Relaxed structures from a DFT study of N on O's site near the interface of SiO2 on the polar faces of Al0.25Ga0.75N

They can include metastable forms and reference structures, such as a clean host or a free molecule. Learned potentials proposed many of the starting structures, and made any amorphous part.

A periodic cell (Al20Ga59H6N76O72Si33, charge +1, net moment 2 μB), relaxed in r2SCAN:
266
Lattice="11.4786 0 0 -0.4415 11.4701 0 0.8757 -0.6175 24.9292" pbc="T T T"
N 2.3 8.823 0.434
N 8.477 7.185 0.466
N 4.628 11.049 0.568
N 9.398 4.142 0.664
N 6.235 4.875 0.733
N 3.285 5.693 0.708
N 0.151 6.43 0.68
N 5.415 7.907 0.663
N 1.871 0.39 0.843
N 1.024 3.372 0.834
N 10.751 9.546 0.833
N 7.775 10.304 0.822
N 10.364 1.106 0.908
N 7.223 1.886 0.861
N 4.126 2.677 0.941
Ga 8.028 5.389 1.246
Ga 10.293 7.697 1.232
Ga 4.075 9.286 1.224
Ga 3.723 0.838 1.313
Ga 11.148 4.682 1.332
Ga 1.907 7.009 1.266
Ga 7.223 8.501 1.322
Al 1.045 10.047 1.286
Ga 6.799 0.074 1.37
Al 0.583 1.634 1.447
Ga 9.016 2.378 1.401
Ga 2.771 3.947 1.429
Al 5.004 6.127 1.392
Al 9.482 10.835 1.434
Ga 5.904 3.15 1.502
N 8.032 5.44 3.227
N 1.969 7.001 3.243
N 10.27 7.709 3.201
N 4.106 9.214 3.204
N 1.099 9.97 3.192
N 6.772 0.075 3.299
N 3.723 0.838 3.273
N 0.623 1.629 3.307
N 8.974 2.393 3.339
N 11.168 4.678 3.272
N 5.002 6.206 3.273
N 7.153 8.472 3.251
N 9.438 10.78 3.3
N 5.907 3.194 3.405
N 2.804 3.983 3.353
Ga 1.943 0.316 3.882
Ga 10.322 1.111 3.933
Ga 4.119 2.642 3.95
Ga 1.024 3.421 3.947
Ga 9.391 4.199 3.924
Al 6.32 4.963 3.925
Al 3.254 5.734 3.913
Ga 0.159 6.468 3.877
Ga 8.515 7.208 3.897
Al 5.42 7.976 3.874
Al 2.377 8.748 3.883
Ga 10.778 9.489 3.867
Ga 7.661 10.262 3.928
Ga 4.57 11.011 3.926
Ga 7.211 1.866 3.973
N 1.938 0.332 5.819
N 6.325 4.967 5.814
N 3.231 5.749 5.807
N 0.185 6.444 5.843
N 8.523 7.239 5.842
N 5.412 8.02 5.776
N 2.406 8.731 5.802
N 10.775 9.505 5.807
N 10.318 1.104 5.861
N 7.191 1.83 5.9
N 4.113 2.641 5.881
N 0.993 3.436 5.873
N 9.441 4.208 5.865
N 7.622 10.301 5.873
N 4.598 10.999 5.881
Al 1.927 6.976 6.425
Al 6.765 0.08 6.491
Ga 3.698 0.833 6.486
Ga 0.616 1.615 6.479
Ga 8.982 2.391 6.463
Ga 5.897 3.18 6.495
Ga 2.779 3.951 6.461
Al 11.182 4.69 6.457
Ga 8.081 5.456 6.523
Ga 5.009 6.239 6.511
Ga 10.304 7.737 6.465
Ga 7.175 8.498 6.505
Al 4.14 9.247 6.46
Ga 1.057 10.023 6.462
Ga 9.433 10.773 6.457
N 11.185 4.664 8.338
N 1.931 6.958 8.321
N 6.763 0.102 8.382
N 3.675 0.881 8.435
N 0.652 1.572 8.417
N 8.98 2.381 8.377
N 5.867 3.222 8.443
N 2.813 3.914 8.392
N 10.28 7.767 8.407
N 4.179 9.227 8.369
N 1.071 10.089 8.422
N 9.442 10.762 8.388
N 8.038 5.44 8.47
N 5.062 6.242 8.499
N 7.136 8.477 8.463
Al 4.119 2.672 8.949
Ga 0.122 6.46 8.95
Ga 2.382 8.753 8.931
Ga 10.312 1.098 8.983
Ga 7.211 1.904 9.033
Ga 1.033 3.387 9.043
Ga 9.42 4.162 9.027
Ga 3.273 5.681 9.04
Ga 7.662 10.278 9.012
Ga 4.564 11.039 9.038
Al 1.96 0.364 9.056
Al 6.323 4.946 9.14
Ga 8.519 7.237 9.112
Ga 10.782 9.534 9.085
Al 5.424 8.005 9.159
N 4.09 2.724 10.784
N 10.305 1.117 10.884
N 9.437 4.102 10.937
N 0.157 6.487 10.87
N 2.364 8.683 10.867
N 7.698 10.289 10.928
N 1.995 0.387 11.002
N 7.258 1.913 10.98
N 0.996 3.307 10.986
N 3.205 5.719 11.024
N 8.54 7.243 11.05
N 4.537 11.022 11.024
N 6.321 4.929 11.098
N 5.347 8.079 11.147
N 10.833 9.577 11.082
Al 1.877 6.949 11.209
Ga 6.799 0.112 11.532
Ga 3.807 1 11.517
Ga 11.202 4.67 11.527
Al 0.555 1.538 11.569
Al 9.025 2.366 11.565
Ga 5.824 3.081 11.588
Ga 1.183 10.052 11.591
Ga 9.438 10.83 11.55
Ga 2.752 3.887 11.662
Ga 8.165 5.407 11.669
Ga 10.334 7.738 11.75
Ga 7.223 8.538 11.697
Al 3.948 9.335 11.666
Ga 4.981 6.214 11.801
O 5.078 1.984 13.043
O 2.674 9.769 13.114
O 11.72 0.949 13.185
H 2.799 3.773 13.18
O 6.952 -0.063 13.303
O 9.315 2.13 13.257
O 11.403 5.145 13.263
H 10.543 7.856 13.263
O 8.705 5.274 13.384
O 7.53 8.913 13.466
O 5.005 6.041 13.626
O 9.097 11.033 13.746
Si 10.304 1.081 13.968
Si 7.51 10.408 14.051
Si 10.098 5.245 14.191
O 3.29 7.715 14.598
Si 5.218 2.288 14.652
Si 3.018 9.296 14.683
O 6.394 3.432 14.767
O 4.407 10.066 14.908
Si 4.151 6.373 14.951
O 3.748 2.735 15.162
O 10.157 4.003 15.218
O 3.001 5.251 15.226
O 10.12 6.556 15.183
O 10.635 1.461 15.502
O 5.631 1.036 15.576
O 6.934 10.482 15.575
O 1.161 3.245 15.665
Si 2.691 3.771 15.809
O 1.919 9.555 15.842
O 7.768 5.608 15.902
Si 5.388 10.933 15.857
Si 11.077 2.961 16.005
Si 7.132 4.093 16.063
O 5.051 6.609 16.322
Si 8.968 6.683 16.29
O 8.665 8.285 16.52
O 8.141 3.024 16.739
O 10.955 9.669 16.669
O 5.93 4.294 17.142
Si 1.001 9.405 17.183
O 2.951 3.831 17.384
Si 9.499 9.407 17.355
O 4.892 10.58 17.351
O 10.637 3.082 17.574
O 8.644 10.762 17.631
Si 5.594 5.794 17.652
O 9.479 6.206 17.757
O 1.108 7.95 17.94
Si 9.081 2.989 18.07
O 1.471 10.537 18.271
O 6.921 6.305 18.493
Si 3.135 4.645 18.74
O 4.387 5.678 18.715
Si 5.395 -0.445 18.9
O 8.897 1.613 18.877
Si 8.43 5.796 18.921
O 9.893 8.926 18.862
Si 8.496 0.064 18.951
O 1.836 5.566 19.025
O 4.499 0.893 19.136
O 8.583 4.185 19.064
O 6.921 -0.055 19.163
Si 1.396 7.092 19.308
Si 1.716 -0.36 19.786
O 3.416 3.457 19.789
O 4.497 9.727 19.796
O 2.097 1.202 19.958
Si 3.579 1.88 20.056
O 2.608 7.844 20.081
Si 9.965 9.859 20.194
O 11.234 10.847 20.235
O 8.899 6.5 20.302
O 11.579 6.931 20.294
O 8.683 10.821 20.271
Si 3.312 9.139 20.733
O 2.217 10.322 20.849
Si 10.178 7.152 21.051
O 9.998 8.737 21.342
O 4.301 1.938 21.503
O 5.782 -0.225 22.031
O 3.732 8.687 22.277
Si 5.208 1.177 22.559
O 10.11 6.514 22.585
O 5.356 4.155 23.236
O 11.458 4.275 23.248
O 1.613 7.275 23.196
N 6.084 8.663 23.172
O 2.738 4.644 23.335
O 7.406 6.188 23.349
O 6.425 1.893 23.374
O 10.204 1.883 23.37
O 8.772 4.057 23.356
O 8.216 -0.552 23.532
O 1.538 0.846 23.47
O 4.673 6.557 23.498
O 8.53 8.326 23.527
Si 2.712 8.37 23.549
Ga 6.008 10.541 23.539
O 1.989 9.835 23.643
O 10.328 10.289 23.606
O 4.125 0.616 23.708
Ga 7.026 3.663 23.724
Ga 1.185 5.55 23.656
Si 8.945 6.75 23.67
Si 10.208 3.433 23.774
Si 4.183 5.012 23.843
Ga 11.276 0.549 23.86
Si 6.149 7.071 23.866
Si 2.705 -0.083 24.012
Si 8.847 9.843 23.989
H 1.932 2.747 24.737
H 11.577 9.024 24.742
H 8.075 1.244 24.765
H 5.094 2.101 24.857

A periodic cell (Al20Ga59H6N76O72Si33, net moment 1 μB), relaxed in r2SCAN:
266
Lattice="11.4786 0 0 -0.4415 11.4701 0 0.8757 -0.6175 24.9292" pbc="T T T"
N 8.495 7.178 0.495
N 2.295 8.832 0.457
N 4.616 11.047 0.56
N 9.406 4.146 0.683
N 3.294 5.71 0.727
N 0.159 6.441 0.705
N 5.424 7.931 0.662
N 1.033 3.386 0.848
N 6.244 4.89 0.753
N 10.755 9.557 0.85
N 7.784 10.314 0.845
N 1.877 0.406 0.865
N 10.373 1.117 0.926
N 7.223 1.898 0.863
N 4.133 2.689 0.955
Ga 10.294 7.707 1.24
Ga 4.098 9.296 1.209
Ga 6.777 0.076 1.327
Ga 3.748 0.835 1.297
Ga 11.155 4.692 1.341
Ga 8.035 5.398 1.257
Ga 1.919 7.025 1.275
Ga 7.212 8.509 1.312
Al 1.051 10.061 1.29
Ga 9.012 2.38 1.402
Ga 2.786 3.965 1.431
Al 5.022 6.173 1.375
Al 9.482 10.845 1.443
Al 0.592 1.647 1.456
Ga 5.91 3.164 1.501
N 8.039 5.448 3.244
N 10.277 7.72 3.217
N 4.109 9.222 3.218
N 1.103 9.982 3.205
N 6.774 0.086 3.289
N 3.728 0.852 3.28
N 0.627 1.643 3.321
N 8.977 2.402 3.347
N 11.172 4.689 3.287
N 5.009 6.22 3.277
N 1.974 7.012 3.26
N 7.159 8.482 3.26
N 9.445 10.792 3.314
N 5.912 3.205 3.414
N 2.809 3.996 3.363
Ga 1.953 0.329 3.878
Ga 10.326 1.122 3.933
Ga 4.124 2.65 3.944
Ga 1.033 3.434 3.949
Ga 9.394 4.207 3.926
Al 6.322 4.976 3.921
Al 3.265 5.747 3.91
Ga 0.166 6.48 3.88
Ga 8.517 7.222 3.896
Al 5.424 7.988 3.869
Al 2.386 8.76 3.884
Ga 10.784 9.501 3.869
Ga 7.659 10.275 3.915
Ga 4.575 11.019 3.913
Ga 7.211 1.869 3.964
N 1.942 0.343 5.825
N 6.329 4.977 5.818
N 3.237 5.759 5.814
N 5.418 8.029 5.782
N 2.409 8.741 5.812
N 10.779 9.515 5.817
N 10.323 1.115 5.868
N 7.195 1.84 5.902
N 4.118 2.651 5.886
N 0.998 3.447 5.881
N 9.446 4.217 5.874
N 0.19 6.454 5.854
N 8.527 7.249 5.851
N 7.626 10.312 5.874
N 4.603 11.01 5.884
Al 1.932 6.986 6.425
Al 6.768 0.09 6.486
Ga 3.704 0.843 6.48
Ga 0.621 1.625 6.475
Ga 8.984 2.4 6.459
Ga 5.902 3.189 6.489
Ga 2.785 3.961 6.458
Al 11.187 4.699 6.457
Ga 8.084 5.466 6.52
Ga 5.015 6.25 6.506
Ga 10.308 7.746 6.463
Ga 7.179 8.51 6.499
Al 4.145 9.258 6.455
Ga 1.062 10.034 6.458
Ga 9.434 10.783 6.451
N 11.189 4.673 8.343
N 1.936 6.967 8.328
N 6.766 0.112 8.384
N 3.679 0.89 8.438
N 0.656 1.582 8.42
N 8.983 2.39 8.38
N 5.872 3.232 8.446
N 2.817 3.923 8.395
N 10.283 7.776 8.412
N 4.184 9.236 8.372
N 1.074 10.098 8.427
N 9.444 10.772 8.39
N 8.042 5.449 8.474
N 5.067 6.251 8.504
N 7.139 8.486 8.467
Al 4.124 2.681 8.946
Ga 0.125 6.469 8.947
Ga 2.387 8.764 8.927
Ga 10.315 1.107 8.978
Ga 7.214 1.914 9.029
Ga 1.038 3.396 9.041
Ga 9.423 4.171 9.025
Ga 3.28 5.689 9.038
Ga 7.664 10.287 9.008
Ga 4.567 11.047 9.033
Al 1.963 0.374 9.051
Al 6.327 4.955 9.139
Ga 8.521 7.246 9.11
Ga 10.784 9.542 9.079
Al 5.428 8.014 9.157
N 4.094 2.732 10.785
N 10.308 1.126 10.883
N 9.441 4.11 10.938
N 0.16 6.496 10.871
N 2.368 8.693 10.867
N 7.7 10.297 10.928
N 1.997 0.395 11.003
N 7.262 1.921 10.98
N 1.001 3.315 10.988
N 3.21 5.727 11.027
N 4.54 11.03 11.025
N 6.324 4.938 11.101
N 8.543 7.252 11.052
N 10.835 9.585 11.081
Al 1.882 6.958 11.198
N 5.35 8.086 11.152
Ga 6.802 0.12 11.532
Ga 3.809 1.006 11.509
Ga 11.207 4.679 11.526
Ga 9.441 10.838 11.542
Al 0.557 1.546 11.567
Al 9.028 2.375 11.564
Ga 5.828 3.089 11.588
Ga 1.184 10.059 11.582
Ga 2.756 3.896 11.662
Ga 8.17 5.415 11.669
Ga 10.338 7.747 11.748
Ga 7.226 8.547 11.698
Al 3.951 9.343 11.67
Ga 4.984 6.222 11.805
O 5.086 1.996 13.046
O 2.688 9.766 13.122
O 11.722 0.958 13.185
H 2.807 3.784 13.181
O 6.954 -0.054 13.303
O 9.318 2.137 13.257
O 11.407 5.151 13.264
H 10.545 7.864 13.262
O 8.711 5.279 13.385
O 7.53 8.923 13.468
O 5.006 6.046 13.632
O 9.098 11.042 13.753
Si 10.306 1.088 13.968
Si 7.511 10.418 14.055
Si 10.102 5.252 14.193
O 3.3 7.718 14.618
Si 5.225 2.295 14.655
Si 3.025 9.3 14.695
O 6.403 3.438 14.772
O 4.409 10.074 14.926
Si 4.159 6.376 14.964
O 3.755 2.741 15.166
O 10.167 4.009 15.219
O 3.01 5.254 15.244
O 10.125 6.561 15.186
O 10.642 1.469 15.502
O 5.638 1.044 15.578
O 6.936 10.49 15.579
O 1.17 3.251 15.675
Si 2.701 3.773 15.826
O 1.919 9.557 15.848
O 7.777 5.608 15.903
Si 5.391 10.942 15.875
Si 11.085 2.966 16.01
Si 7.141 4.094 16.07
O 5.064 6.606 16.332
Si 8.975 6.684 16.299
O 8.67 8.284 16.529
O 8.151 3.024 16.743
O 10.957 9.668 16.677
O 5.939 4.292 17.147
Si 1.004 9.409 17.197
O 2.964 3.822 17.399
Si 9.503 9.406 17.37
O 4.896 10.599 17.367
O 10.644 3.084 17.577
O 8.646 10.761 17.64
Si 5.604 5.79 17.666
O 9.489 6.2 17.76
O 1.111 7.955 17.953
Si 9.088 2.987 18.078
O 1.473 10.552 18.271
O 6.935 6.302 18.494
O 4.397 5.669 18.724
Si 3.143 4.637 18.76
Si 5.398 -0.438 18.926
O 8.907 1.61 18.879
Si 8.443 5.797 18.933
O 9.895 8.923 18.873
Si 8.502 0.06 18.967
O 1.843 5.564 19.022
O 8.591 4.184 19.068
O 6.929 -0.052 19.17
O 4.511 0.906 19.157
Si 1.404 7.091 19.323
Si 1.721 -0.357 19.796
O 3.42 3.455 19.812
O 4.486 9.733 19.8
O 2.113 1.201 19.984
Si 3.598 1.879 20.102
O 2.623 7.835 20.08
Si 9.972 9.855 20.209
O 11.232 10.856 20.225
O 8.918 6.5 20.305
O 11.588 6.921 20.305
O 8.691 10.818 20.281
Si 3.315 9.134 20.751
O 2.203 10.305 20.849
Si 10.189 7.144 21.078
O 10.025 8.733 21.353
O 4.326 1.939 21.539
O 5.799 -0.203 22.041
O 3.702 8.7 22.288
Si 5.249 1.182 22.606
O 10.11 6.491 22.595
N 6.199 8.572 22.852
O 5.358 4.205 23.232
O 1.594 7.297 23.222
O 11.483 4.274 23.276
O 10.22 1.895 23.38
O 6.441 1.954 23.394
O 8.795 4.076 23.372
O 2.753 4.681 23.352
O 7.408 6.175 23.428
Ga 6.016 10.312 23.422
O 1.548 0.855 23.488
O 8.187 -0.571 23.577
O 4.66 6.614 23.552
O 8.606 8.313 23.573
Si 2.717 8.374 23.571
O 10.324 10.31 23.615
O 4.137 0.632 23.735
Ga 7.028 3.733 23.731
Ga 1.195 5.567 23.68
Si 8.945 6.729 23.694
O 1.996 9.846 23.678
Si 10.222 3.442 23.792
Si 6.162 7.198 23.801
Ga 11.284 0.558 23.876
Si 4.199 5.069 23.855
Si 2.72 -0.07 24.033
Si 8.846 9.843 24.006
H 8.053 1.26 24.767
H 1.94 2.761 24.752
H 11.579 9.034 24.758
H 5.112 2.121 24.871

A periodic cell (Al20Ga59H6N76O72Si33, charge +3), relaxed in r2SCAN:
266
Lattice="11.4786 0 0 -0.4415 11.4701 0 0.8757 -0.6175 24.9292" pbc="T T T"
N 8.479 7.072 0.422
N 2.304 8.831 0.435
N 4.597 11.024 0.56
N 9.433 4.118 0.706
N 6.259 4.843 0.735
N 3.305 5.712 0.679
N 0.179 6.427 0.682
N 5.434 7.885 0.657
N 7.756 10.252 0.709
N 1.863 0.399 0.833
N 1.032 3.368 0.826
N 10.736 9.523 0.787
N 10.35 1.08 0.863
N 7.223 1.88 0.894
N 4.13 2.668 0.941
Ga 10.297 7.672 1.205
Ga 4.079 9.268 1.228
Ga 6.772 0.049 1.343
Ga 3.711 0.824 1.314
Ga 8.045 5.337 1.346
Ga 1.927 7.023 1.273
Ga 7.241 8.442 1.255
Al 1.034 10.049 1.263
Al 0.572 1.626 1.434
Ga 9.019 2.34 1.424
Ga 2.783 3.954 1.411
Ga 11.191 4.687 1.361
Al 5.016 6.125 1.384
Al 9.462 10.8 1.381
Ga 5.897 3.119 1.527
N 1.976 6.991 3.245
N 10.27 7.689 3.18
N 7.17 8.447 3.203
N 4.11 9.195 3.203
N 1.093 9.959 3.175
N 6.774 0.049 3.278
N 3.721 0.824 3.273
N 0.613 1.617 3.296
N 8.98 2.373 3.35
N 2.807 3.975 3.341
N 11.176 4.67 3.287
N 8.036 5.409 3.274
N 5.012 6.184 3.266
N 9.427 10.76 3.255
N 5.906 3.177 3.421
Ga 10.774 9.476 3.844
Ga 1.938 0.302 3.872
Ga 10.323 1.08 3.928
Ga 1.033 3.403 3.946
Ga 9.409 4.17 3.947
Al 6.313 4.942 3.949
Al 3.259 5.723 3.911
Ga 0.166 6.463 3.879
Ga 8.522 7.201 3.896
Al 5.432 7.96 3.856
Al 2.377 8.741 3.877
Ga 7.66 10.236 3.906
Ga 4.57 10.994 3.919
Ga 7.212 1.838 3.97
Ga 4.112 2.626 3.95
N 1.936 0.319 5.814
N 6.325 4.951 5.83
N 3.234 5.737 5.808
N 0.187 6.436 5.847
N 8.527 7.226 5.843
N 5.42 8.006 5.765
N 2.405 8.722 5.8
N 10.773 9.493 5.792
N 10.319 1.083 5.858
N 7.194 1.812 5.9
N 4.112 2.627 5.882
N 0.997 3.421 5.874
N 9.447 4.189 5.882
N 7.625 10.283 5.858
N 4.6 10.987 5.876
Al 1.931 6.968 6.423
Al 6.767 0.061 6.485
Ga 3.698 0.818 6.481
Ga 0.617 1.599 6.475
Ga 8.983 2.369 6.463
Ga 5.897 3.159 6.494
Ga 2.784 3.939 6.46
Al 11.191 4.679 6.458
Ga 8.083 5.442 6.52
Ga 5.011 6.23 6.51
Ga 10.308 7.728 6.46
Ga 7.176 8.485 6.498
Al 4.143 9.234 6.452
Ga 1.056 10.011 6.455
Ga 9.433 10.753 6.451
N 11.189 4.659 8.346
N 1.933 6.95 8.327
N 6.766 0.086 8.382
N 3.675 0.869 8.434
N 0.652 1.561 8.418
N 8.982 2.367 8.382
N 5.868 3.206 8.445
N 2.814 3.905 8.396
N 10.282 7.763 8.413
N 4.181 9.216 8.367
N 1.069 10.079 8.422
N 9.444 10.749 8.388
N 8.041 5.43 8.473
N 5.063 6.232 8.502
N 7.138 8.466 8.464
Al 4.12 2.656 8.948
Ga 0.131 6.454 8.946
Ga 2.385 8.749 8.936
Ga 10.316 1.083 8.986
Ga 7.21 1.888 9.032
Ga 1.038 3.372 9.036
Ga 9.422 4.151 9.021
Ga 3.276 5.673 9.039
Ga 7.667 10.267 9.016
Ga 4.562 11.026 9.036
Al 1.962 0.353 9.059
Al 6.321 4.931 9.135
Ga 8.522 7.227 9.104
Ga 10.79 9.528 9.093
Al 5.423 7.995 9.16
N 4.08 2.722 10.79
N 10.3 1.107 10.888
N 9.442 4.093 10.939
N 0.15 6.496 10.876
N 2.364 8.683 10.874
N 7.702 10.28 10.931
N 1.994 0.387 11.006
N 7.254 1.904 10.98
N 0.983 3.304 10.986
N 3.202 5.713 11.029
N 4.533 11.017 11.024
N 6.319 4.917 11.096
N 8.534 7.24 11.051
N 10.836 9.582 11.106
Al 1.879 6.954 11.219
N 5.347 8.073 11.151
Ga 6.788 0.103 11.532
Ga 3.804 0.994 11.534
Ga 11.203 4.672 11.528
Al 0.552 1.528 11.577
Al 9.014 2.355 11.578
Ga 5.819 3.073 11.601
Ga 2.752 3.888 11.647
Ga 1.196 10.058 11.628
Ga 9.43 10.827 11.59
Ga 8.143 5.406 11.666
Ga 10.326 7.739 11.733
Ga 7.209 8.538 11.708
Al 3.944 9.335 11.68
Ga 4.979 6.214 11.808
O 5.068 1.98 13.044
O 2.647 9.796 13.118
O 11.718 0.938 13.189
H 2.733 3.767 13.177
O 6.953 -0.072 13.297
O 9.323 2.134 13.263
O 11.397 5.156 13.259
H 10.472 7.867 13.27
O 8.714 5.243 13.369
O 7.538 8.913 13.469
O 5.018 6.029 13.623
O 9.096 11.035 13.741
Si 10.307 1.083 13.981
Si 7.509 10.409 14.063
Si 10.102 5.242 14.203
O 3.297 7.723 14.533
Si 5.209 2.295 14.66
Si 3.012 9.301 14.686
O 6.39 3.435 14.759
Si 4.143 6.383 14.936
O 4.405 10.07 14.89
O 3.741 2.76 15.161
O 10.165 4.014 15.23
O 2.983 5.264 15.185
O 10.103 6.574 15.159
O 10.635 1.469 15.511
O 5.616 1.038 15.574
O 6.928 10.49 15.579
O 1.159 3.252 15.662
Si 2.681 3.797 15.811
O 7.764 5.625 15.868
O 1.936 9.528 15.868
Si 5.376 10.933 15.857
Si 11.082 2.964 16.023
Si 7.12 4.11 16.055
O 5.027 6.626 16.311
Si 8.952 6.704 16.287
O 8.673 8.306 16.514
O 8.138 3.052 16.732
O 10.974 9.661 16.693
O 5.916 4.321 17.126
Si 1.019 9.402 17.218
O 4.881 10.568 17.344
O 2.926 3.902 17.381
Si 9.511 9.417 17.369
O 10.63 3.095 17.582
Si 5.579 5.818 17.646
O 8.661 10.777 17.633
O 9.469 6.215 17.745
O 1.127 7.958 17.995
Si 9.068 3.005 18.069
O 1.485 10.546 18.292
O 6.919 6.327 18.47
O 4.383 5.71 18.719
Si 3.132 4.674 18.761
Si 5.394 -0.449 18.891
Si 8.495 0.078 18.947
O 8.877 1.631 18.871
Si 8.419 5.809 18.914
O 9.882 8.934 18.882
O 4.497 0.891 19.115
O 8.571 4.2 19.065
O 1.839 5.584 19.106
O 6.922 -0.062 19.152
Si 1.402 7.114 19.375
Si 1.731 -0.349 19.808
O 3.437 3.461 19.77
O 4.506 9.732 19.8
O 2.103 1.218 19.969
Si 3.592 1.885 20.04
O 2.605 7.864 20.165
Si 9.96 9.879 20.207
O 8.887 6.495 20.309
O 11.563 6.969 20.344
O 11.254 10.832 20.268
O 8.694 10.861 20.277
Si 3.337 9.17 20.768
O 2.247 10.359 20.878
Si 10.141 7.181 21.066
O 9.938 8.757 21.364
O 4.341 1.941 21.477
O 5.779 -0.241 22.059
O 3.788 8.765 22.324
Si 5.222 1.182 22.55
O 10.064 6.576 22.615
O 5.371 4.244 23.179
O 1.625 7.33 23.189
O 8.048 8.63 23.185
N 6.671 8.662 23.182
O 6.441 1.948 23.339
O 11.502 4.339 23.283
O 2.783 4.727 23.282
O 7.408 6.157 23.344
O 10.184 1.952 23.357
O 1.516 0.865 23.46
O 8.908 4.295 23.471
O 4.721 6.665 23.482
O 10.216 10.336 23.481
Ga 5.963 10.439 23.532
O 8.107 -0.312 23.64
Si 2.735 8.412 23.551
O 4.114 0.665 23.701
Ga 1.251 5.614 23.663
Si 9.002 6.003 23.656
O 1.977 9.861 23.651
Ga 11.254 0.563 23.819
Ga 6.949 3.671 23.783
Si 4.215 5.109 23.811
Si 6.213 7.126 23.846
Si 10.333 3.447 23.858
Si 8.725 10.021 23.909
Si 2.7 -0.054 24
H 1.937 2.747 24.73
H 11.58 8.973 24.693
H 8.062 1.219 24.798
H 5.083 2.075 24.857
